Calculated properties

Compound & System & Functional & Remark & Result \\
\hline
clean Ru(0001) surface & reaction NiCp2 → C10H9Ni* + H* (by C-H scission; NiCp2 = bis(cyclopentadienyl)nickel) at a full inhibitor layer of (dimethylamino)trimethylsilane (bound by SiMe3(NMe2) → SiC5H14N* + ½ H2; 1.9 per nm²), less one molecule per cell,, A = 1.57 nm², P = 10 Pa & transition-state theory on r²SCAN+rVV10 & not checked against measurements; a higher saddle may lie on the way; with estimated vibrations & log10 of the net rate per site in s⁻¹, ignoring competing reactions (150 °C) -1.6; log10 of the net rate per site in s⁻¹, ignoring competing reactions (250 °C) 1.2; log10 of the net rate per site in s⁻¹, ignoring competing reactions (350 °C) 3.1 \\
bare Cu(111) & reaction [C4H9O3P]H* + HfI4 → [C4H9O3P]HfI3* + HI at a full inhibitor layer of butylphosphonic acid (bound by BuPO3H2 → PC4H10O3* + ½ H2; 5.4 per nm²), 1.48 nm² cell, gas at 10 Pa & transition-state theory on optB88-vdW//r²SCAN+rVV10 & not checked against measurements; from a constrained structure, not a true saddle; the final products' energy is unknown; with estimated vibrations & log10 of the net rate per site in s⁻¹, ignoring competing reactions (150 °C) -40.8; log10 of the net rate per site in s⁻¹, ignoring competing reactions (250 °C) -33.3; log10 of the net rate per site in s⁻¹, ignoring competing reactions (350 °C) -28.2 \\
disordered RuO2 layer on Ru(0001), with 3.8 OH per nm² (a model of ruthenium's native oxide) & reaction O-H* + Mo(NtBu)2(NMe2)2 → O-Mo(NtBu)(NHtBu)(NMe2)2* (Mo(NtBu)2(NMe2)2 = bis(tert-butylimido)bis(dimethylamido)molybdenum), 1.57 nm² cell, gas at 10 Pa & transition-state theory on rev-vdW-DF2//r²SCAN+rVV10 & this method missed its lab check on sticking probabilities; a structure isn't fully relaxed; includes a change of the surface's moments; its electronic state is in doubt; one patch of a glass that a learned potential made; the product can fall back, so it assumes a further step that takes 1 s; with estimated vibrations & log10 of the net rate per site in s⁻¹, ignoring competing reactions (150 °C) -5.5; log10 of the net rate per site in s⁻¹, ignoring competing reactions (250 °C) -4.5; log10 of the net rate per site in s⁻¹, ignoring competing reactions (350 °C) -3.9; log10 of the net rate per site in s⁻¹, ignoring competing reactions (450 °C) -5.0 \\
Si₀.₅Ge₀.₅(100)(2×1) at 1 ML H coverage (one H on each dimer atom) & reaction Si-H* + MoOCl4 → Si-Cl* + MoHOCl3, A = 1.22 nm², P = 10 Pa & transition-state theory on optB88-vdW//r²SCAN+rVV10 & r2SCAN+rVV10 missed its lab check on sticking probabilities; a higher saddle may lie on the way; a lower path may exist; an electron probably moves on adsorption; one random arrangement of the alloy & log10 of the net rate per site in s⁻¹, ignoring competing reactions (150 °C) -0.4; log10 of the net rate per site in s⁻¹, ignoring competing reactions (250 °C) -0.5; log10 of the net rate per site in s⁻¹, ignoring competing reactions (350 °C) -0.5; log10 of the net rate per site in s⁻¹, ignoring competing reactions (450 °C) -0.5 \\
clean Rh(111) surface & reaction Hf(NMe2)4 → C8H23HfN4* + H* (by C-H scission; Hf(NMe2)4 = tetrakis(dimethylamido)hafnium) at a full inhibitor layer of aniline (bound by aniline → C6H6N* + ½ H2; 3.0 per nm²), less one molecule per cell,, A = 0.99 nm², P = 10 Pa & transition-state theory on rev-vdW-DF2//r²SCAN+rVV10 & not checked against measurements; assumes that the H is carried off; its electronic state is in doubt; r2SCAN+rVV10's magnetism here may be an artefact; with estimated vibrations & log10 of the net rate per site in s⁻¹, ignoring competing reactions (150 °C) 3.8; log10 of the net rate per site in s⁻¹, ignoring competing reactions (250 °C) 1.9; log10 of the net rate per site in s⁻¹, ignoring competing reactions (350 °C) 0.6 \\
methylated amorphous SiO2 (a model of SiOCH), with 2.8 Si-CH3 and 1.4 OH per nm², carrying the product of O-H* + Ru(EtCp)(NC4H4) → O-Ru(EtCp)* + pyrrole & reaction Ru(EtCp)* + H2 → RuH* + EtCpH, A = 1.45 nm², P = 10 Pa & transition-state theory on HSE06-D3(BJ)//r²SCAN+rVV10 & not checked against measurements; from a constrained structure, not a true saddle; one patch of a glass that a learned potential made; the adsorbed and transition states count from slightly different forms of the surface; the reference surface relaxed to a lower form; the slab may have a lower form; with estimated vibrations & log10 of the net rate per site in s⁻¹, ignoring competing reactions (150 °C) -27.8; log10 of the net rate per site in s⁻¹, ignoring competing reactions (250 °C) -20.8; log10 of the net rate per site in s⁻¹, ignoring competing reactions (350 °C) -16.2; log10 of the net rate per site in s⁻¹, ignoring competing reactions (450 °C) -12.8 \\
GaN(0001) with every outermost Ga atom capped, 75% by OH and 25% by H₂O & reaction O-H* + MoCl5 → O-MoCl4* + HCl, A = 1.05 nm², P = 10 Pa & transition-state theory on HSE06-D3(BJ)//r²SCAN+rVV10 & r2SCAN+rVV10 missed its lab check on sticking probabilities; a higher saddle may lie on the way; a lower, reacted state exists; includes a surface proton's move; other bonds change too; the polar slab has an unscreened field; the slab has a lower form & log10 of the net rate per site in s⁻¹, ignoring competing reactions (150 °C) -1.4; log10 of the net rate per site in s⁻¹, ignoring competing reactions (250 °C) 1.2; log10 of the net rate per site in s⁻¹, ignoring competing reactions (350 °C) 3.0; log10 of the net rate per site in s⁻¹, ignoring competing reactions (450 °C) 3.5 \\
amorphous HfO₂ with 6.7 OH per nm², carrying the product of O-H* + WF₆ → O-WF₅* + HF & reaction WF5* + H2 → WHF4* + HF, A = 1.19 nm², P = 10 Pa & transition-state theory on ωB97M-V//r²SCAN+rVV10 & not checked against measurements; one patch of a glass that a learned potential made; the precursor's own reaction is doubtful & log10 of the net rate per site in s⁻¹, ignoring competing reactions (150 °C) -17.7; log10 of the net rate per site in s⁻¹, ignoring competing reactions (250 °C) -13.9; log10 of the net rate per site in s⁻¹, ignoring competing reactions (350 °C) -11.3; log10 of the net rate per site in s⁻¹, ignoring competing reactions (450 °C) -9.5 \\
AlN(0001) with every outermost Al atom capped by NH₂ or NH₃ in a 3:1 ratio, after MoOCl₄ reacts at N-H* to give N-MoOCl₃* and HCl & reaction MoOCl3* + H2 → MoHOCl2* + HCl, A = 1.00 nm², P = 10 Pa & transition-state theory on r²SCAN+rVV10 & not checked against measurements; the polar slab has an unscreened field; the precursor's own reaction is doubtful & log10 of the net rate per site in s⁻¹, ignoring competing reactions (150 °C) -7.9; log10 of the net rate per site in s⁻¹, ignoring competing reactions (250 °C) -5.8; log10 of the net rate per site in s⁻¹, ignoring competing reactions (350 °C) -4.4; log10 of the net rate per site in s⁻¹, ignoring competing reactions (450 °C) -3.4 \\
clean TiN(100) surface & reaction MoCl5 → MoCl4* + Cl* at a full inhibitor layer of benzoic acid (bound by PhCOOH → C7H5O2* + ½ H2; 5.6 per nm²), less one molecule per cell,, A = 1.78 nm², P = 10 Pa & transition-state theory on optB88-vdW//r²SCAN+rVV10 & not checked against measurements; each molecule is taken to wait as the bound ion; from a constrained structure, not a true saddle; the adsorbed precursor is ionized, so this holds only at about one per cell; the top may be a constrained point on the way into the layer; with estimated vibrations & log10 of the net rate per site in s⁻¹, ignoring competing reactions (250 °C) -20.8; log10 of the net rate per site in s⁻¹, ignoring competing reactions (400 °C) -14.0; log10 of the net rate per site in s⁻¹, ignoring competing reactions (550 °C) -11.5 \\
amorphous Si₃N₄ with 4.3×10¹⁴ cm⁻² NH₂ and 4.3×10¹⁴ cm⁻² NH & reaction N-H* + Ni(dmap)2 → N-Ni(dmap)* + Hdmap (Ni(dmap)2 = bis(1-dimethylamino-2-propoxo)nickel), A = 2.33 nm², P = 10 Pa & transition-state theory on optB88-vdW//r²SCAN+rVV10 & r2SCAN+rVV10 missed its lab check on sticking probabilities; a lower, reacted state exists; a structure isn't fully relaxed; an upper limit; its edge-sharing tetrahedra may be unusually reactive; its electronic state is in doubt; one patch of a glass that a learned potential made; the slab has a lower form & log10 of the net rate per site in s⁻¹, ignoring competing reactions (150 °C) -1.9; log10 of the net rate per site in s⁻¹, ignoring competing reactions (250 °C) -0.1; log10 of the net rate per site in s⁻¹, ignoring competing reactions (350 °C) 0.0; log10 of the net rate per site in s⁻¹, ignoring competing reactions (450 °C) -0.1 \\
OH-terminated wz-CoO(0001), 5.7 bridge-bonded OH per nm², a model for cobalt's native oxide & reaction O-H* + Mo(NtBu)2(NMe2)2 → O-Mo(NtBu)(NHtBu)(NMe2)2* (Mo(NtBu)2(NMe2)2 = bis(tert-butylimido)bis(dimethylamido)molybdenum), A = 1.40 nm², P = 10 Pa & transition-state theory on r²SCAN+rVV10 & this method missed its lab check on sticking probabilities; the product can fall back, so it assumes a further step that takes 1 s; with estimated vibrations & log10 of the net rate per site in s⁻¹, ignoring competing reactions (150 °C) 3.8; log10 of the net rate per site in s⁻¹, ignoring competing reactions (250 °C) 1.7; log10 of the net rate per site in s⁻¹, ignoring competing reactions (350 °C) -1.7; log10 of the net rate per site in s⁻¹, ignoring competing reactions (450 °C) -4.2 \\
H-terminated 4H-SiC(0001) (one H per surface Si atom) & reaction Ru(dmbd)(CO)3 → Ru(dmbd)(CO)2* + CO (Ru(dmbd)(CO)3 = tricarbonyl(2,3-dimethylbutadiene)ruthenium), A = 0.98 nm², P = 10 Pa & transition-state theory on optB88-vdW//r²SCAN+rVV10 & r2SCAN+rVV10 missed its lab check on sticking probabilities; on the hexagonally stacked one of this polytype's two terraces & log10 of the net rate per site in s⁻¹, ignoring competing reactions (150 °C) -12.9; log10 of the net rate per site in s⁻¹, ignoring competing reactions (250 °C) -10.4; log10 of the net rate per site in s⁻¹, ignoring competing reactions (350 °C) -8.7; log10 of the net rate per site in s⁻¹, ignoring competing reactions (450 °C) -7.5 \\
clean Mo(110) surface & reaction [C6H12BO2]* + MoCl5 → Cl* + [C6H12BO2]MoCl4* at a full inhibitor layer of pinacolborane (bound by HBpin → BC6H12O2* + ½ H2; 2.6 per nm²), A = 1.54 nm², P = 10 Pa & transition-state theory on optB88-vdW//r²SCAN+rVV10 & not checked against measurements; each molecule is taken to wait as the bound ion; from a constrained structure, not a true saddle; the adsorbed precursor is ionized, so this holds only at about one per cell; the top is only an upper limit; the top may be a constrained point on the way into the layer; with estimated vibrations & log10 of the net rate per site in s⁻¹, ignoring competing reactions (250 °C) -1.5; log10 of the net rate per site in s⁻¹, ignoring competing reactions (400 °C) 1.5; log10 of the net rate per site in s⁻¹, ignoring competing reactions (550 °C) 0.8 \\
hydroxylated hexagonal La₂O₃(0001) (10.0 OH/nm²) & reaction Ru(tmm)(CO)3 → Ru(tmm)(CO)2* + CO (Ru(tmm)(CO)3 = tricarbonyl(trimethylenemethane)ruthenium) at a full inhibitor layer of aniline (bound by aniline + OH* → C6H6N* + H2O; 3.3 per nm²), less one molecule per cell,, A = 1.20 nm², P = 10 Pa & transition-state theory on optB88-vdW//r²SCAN+rVV10 & not checked against measurements; the slab has a lower form; the surface has many forms, and lower ones may exist; with estimated vibrations & log10 of the net rate per site in s⁻¹, ignoring competing reactions (150 °C) -12.6; log10 of the net rate per site in s⁻¹, ignoring competing reactions (250 °C) -10.5; log10 of the net rate per site in s⁻¹, ignoring competing reactions (350 °C) -9.0 \\
OH-terminated amorphous Al₂O₃ (7.2 OH nm⁻²) & reaction O-H* + MoCl5 → O-MoCl4* + HCl at a full inhibitor layer of trimethoxy(phenyl)silane (bound by SiPh(OMe)3 + H* → SiC8H11O2* + CH4O; 1.8 per nm²), less one molecule per cell,, A = 1.11 nm², P = 10 Pa & transition-state theory on optB88-vdW//r²SCAN+rVV10 & not checked against measurements; one patch of a glass that a learned potential made; the slab has a lower form; with estimated vibrations & log10 of the net rate per site in s⁻¹, ignoring competing reactions (250 °C) 4.1; log10 of the net rate per site in s⁻¹, ignoring competing reactions (400 °C) 4.1; log10 of the net rate per site in s⁻¹, ignoring competing reactions (550 °C) 4.0 \\